First-principles data

Formula & Functional & Hirshfeld charge on the Rh in the first product [e] & F-H distance (new bond in the second product) [Å] & F-H Mayer bond order (new bond in the second product) & Hirshfeld charge on the F in the second product [e] \\
\hline
gas-phase abstraction Rh(EtCp)(CO)2 + F → Rh(cyclo[C(CH2CH2)CHCHCHCH])(CO)2 + HF & ωB97X-D3(BJ) & 0.21 & 0.93 & 0.97 & -0.22 \\